Simulation summary

compound  space group  system  functional  remark  result
SeF6  Im-3m  at 8 GPa  r²SCAN+D3(BJ)  -  lowest optical-branch frequency at the BZ center (negative for an imaginary mode) -114.4 cm^-1
Ba2CaSbBr2Cl  #123  -  rev-vdW-DF2  without LO-TO splitting  maximum zone-center phonon frequency (no LO-TO splitting) 149 cm^-1